infinite-layer SrCuO2 (P4/mmm) by Boltzmann equation in r2SCAN+U (remark: without scattering by spins) -> κ_lat anisotropy ratio (max/min) at 300 K from BTE calculations using r2SCAN with a Hubbard U correction 1.89, smallest principal value of the lattice thermal conductivity tensor at 300 K from the Boltzmann transport equation with r²SCAN+U 6.35 W m⁻¹ K⁻¹, r2SCAN+U BTE lattice thermal conductivity κ_lat at 300 K, averaged over x, y and z 10.15 W m⁻¹ K⁻¹, mean phonon thermal conductivity κ_ph at 300 K and 50 nm grain size calculated using r2SCAN with a Hubbard U correction 6.4 W m⁻¹ K⁻¹
nickel pyrovanadate (P21/c) by Boltzmann equation in r2SCAN+U (remark: without scattering by spins) -> κ_lat anisotropy ratio (max/min) at 300 K from BTE calculations using r2SCAN with a Hubbard U correction 1.19, smallest principal value of the lattice thermal conductivity tensor at 300 K from the Boltzmann transport equation with r²SCAN+U 7.48 W m⁻¹ K⁻¹, average lattice thermal conductivity at 300 K (r2SCAN+U) 8.41 W m⁻¹ K⁻¹
NiVO3 (P-1) by Boltzmann equation in r2SCAN+U (remark: without scattering by spins) -> κ_lat anisotropy ratio (max/min) at 300 K from BTE calculations using r2SCAN with a Hubbard U correction 1.20, smallest principal value of the lattice thermal conductivity tensor at 300 K from the Boltzmann transport equation with r²SCAN+U 11.18 W m⁻¹ K⁻¹, r2SCAN+U BTE lattice thermal conductivity κ_lat at 300 K, averaged over x, y and z 12.38 W m⁻¹ K⁻¹
Ni2FeTi3(PO4)6 (R3) by Boltzmann equation in r2SCAN+U (remark: without scattering by spins) -> κ_lat anisotropy ratio (max/min) at 300 K from BTE calculations using r2SCAN with a Hubbard U correction 1.16, smallest principal value of the lattice thermal conductivity tensor at 300 K from the Boltzmann transport equation with r²SCAN+U 2.26 W m⁻¹ K⁻¹, average lattice thermal conductivity at 300 K (r2SCAN+U) 2.50 W m⁻¹ K⁻¹
SrCaMn(PO4)2 (P-1) by Boltzmann equation in r2SCAN+U (remark: without scattering by spins) -> κ_lat anisotropy ratio (max/min) at 300 K from BTE calculations using r2SCAN with a Hubbard U correction 1.26, smallest principal value of the lattice thermal conductivity tensor at 300 K from the Boltzmann transport equation with r²SCAN+U 1.58 W m⁻¹ K⁻¹, average lattice thermal conductivity at 300 K (r2SCAN+U) 1.78 W m⁻¹ K⁻¹
LiMnVO4 (Cmcm) by Boltzmann equation in r2SCAN+U (remark: without scattering by spins) -> κ_lat anisotropy ratio (max/min) at 300 K from BTE calculations using r2SCAN with a Hubbard U correction 1.25, smallest principal value of the lattice thermal conductivity tensor at 300 K from the Boltzmann transport equation with r²SCAN+U 5.57 W m⁻¹ K⁻¹, r2SCAN+U BTE lattice thermal conductivity κ_lat at 300 K, averaged over x, y and z 6.21 W m⁻¹ K⁻¹, mean phonon thermal conductivity κ_ph at 300 K and 50 nm grain size calculated using r2SCAN with a Hubbard U correction 4.0 W m⁻¹ K⁻¹
Li2VF4 (Imma) by Boltzmann equation in r2SCAN+U (remark: without scattering by spins) -> κ_lat anisotropy ratio (max/min) at 300 K from BTE calculations using r2SCAN with a Hubbard U correction 1.53, smallest principal value of the lattice thermal conductivity tensor at 300 K from the Boltzmann transport equation with r²SCAN+U 4.66 W m⁻¹ K⁻¹, average lattice thermal conductivity at 300 K (r2SCAN+U) 5.71 W m⁻¹ K⁻¹
Sr2NiMoO6 (I4/m) by Boltzmann equation in r2SCAN+U (remark: without scattering by spins) -> κ_lat anisotropy ratio (max/min) at 300 K from BTE calculations using r2SCAN with a Hubbard U correction 1.16, smallest principal value of the lattice thermal conductivity tensor at 300 K from the Boltzmann transport equation with r²SCAN+U 2.43 W m⁻¹ K⁻¹, r2SCAN+U BTE lattice thermal conductivity κ_lat at 300 K, averaged over x, y and z 2.56 W m⁻¹ K⁻¹